With PET-MAD-S 1.6 (machine-learned potential), we obtain for Ag$_5$In (R32, rhombohedral) a lowest zone-center optical phonon frequency (negative if imaginary) of 64.29 cm⁻¹.